1. isolated Ge atom adsorbed on the clean α-Al2O3(0001) surface: r2SCAN+rVV10 adatom–O bond length (shortest) at the lowest-barrier diffusion transition state 2.11 angstrom, height above the topmost atom of the clean surface at the saddle point of the lowest-barrier hop 1.75 angstrom, atoms-in-molecules (AIM) charge at the saddle point of the minimum-barrier hop 0.08 e, magnitude of the adatom's Hirshfeld spin moment at the transition state of the lowest-barrier hop 0.00 Bohr magnetons